Q: What does r2SCAN meta-GGA give for F6 Mn1 Sn1 (Fm-3m, No. 225) (remark: not the ground state)?
A: The magnetic moment is 0.6 μB per atom.

Q: What does HSE06 hybrid DFT give for Br6 Mo1 Na2 (R-3, No. 148) (-1.5% [11-20] uniaxial strain)?
A: The magnetic moment is 0.2 μB per atom.

Task: estimate the optB88-vdW+SOC result for Ni4N (Pm-3m) (+2.4% biaxial strain in the (001) plane, other dimensions held).
Answer: magnetic moment 0.3 μB per atom

Task: estimate the HISS result for BaMn2Bi2 (P-3m1) (remark: not the ground state).
Answer: magnetic moment 2.0 μB per atom

Q: What does WC give for Cu2 Ga1 Mn1 (Fm-3m, No. 225)?
A: The magnetic moment is 0.9 μB per atom.

Q: What does GGA-PBEsol give for As2 Ba1 Cr1 Ni1 (I-4m2, No. 119) (under 4 GPa)?
A: The magnetic moment is 0.4 μB per atom.

Q: What does HSE06 hybrid DFT give for Fe1 Ga1 In1 Mn1 (Pmmm, No. 47)?
A: The magnetic moment is 1.7 μB per atom.

Q: What does rVV10 give for NbMoSeTe3 (P3m1) (-3% biaxial strain in the (0001) plane) (remark: doubtful: two programs disagree under rVV10)?
A: The magnetic moment is 0.1 μB per atom.